Calculated properties

DFT (PBEsol) run on rhombohedral Ni1 Si1 Ta1 (R-3m), Ge dopant on a Si site, 1 in 8 finished: DOS within ~0.4 eV of E_F = 0.546 states/eV per atom